DFT results

intermetallic Ti2V4W3(10-11) surface (P-3m1, trigonal), 10.2 Å thin film by DFT-r2SCAN (remark: doubtful) => DOS within ~0.2 eV of EF 0.997 states/eV per atom, near-EF spin polarization 1.56 %, maximum spin magnetic moment on a single atom 2.225 μB
Mg6TeSe5 (C2/m, monoclinic) by HSE12 (remark: doubtful) => CBM effective mass 0.27 m_0
titanium aluminum niobium carbide (TiAlNb2C4) (P-1, triclinic) by DFT-HSE06 => DOS within ~0.4 eV of EF 0.164 states/eV per atom
CaMnOS(100) surface (Cmc21, orthorhombic), 9.4 Å thin film by r2SCAN+rVV10 (remark: not the ground state) => maximum spin magnetic moment on a single atom 4.100 μB
lanthanum rhodium arsenide (La2RhAs2) (P63/mmc, hexagonal), (11-20)-oriented surface, 8.5 Å thin film by DFT-HSE06 => vacuum work function 3.66 eV
Rb6Na2Au4BiSb3 (Cm) by DFT-r2SCAN => atomic volume 35.5 Å³ per atom
intermetallic Ni3Fe2Cu3 (Cmmm, orthorhombic) by DFT-r2SCAN => νH 0.336, vL (polycrystal) 5.561 km/s, polycrystalline shear wave velocity 2.763 km/s, Debye temperature from elastic constants 411.6 K
scandium tantalum niobium oxide (Sc4Ta3NbO16) (C2, monoclinic) by DFT-r2SCAN => CBM effective mass 2.56 m_0